Simulation summary

[DFT (r2SCAN)] Li2AgSn2 [I4_1/amd, #141]: ρλ along the worst axis = 30.9 ×10⁻¹⁶ Ω m²
[DFT (r2SCAN)] Zr3O2 [R-3c, #167]: ρλ along the worst axis = 76.0 ×10⁻¹⁶ Ω m²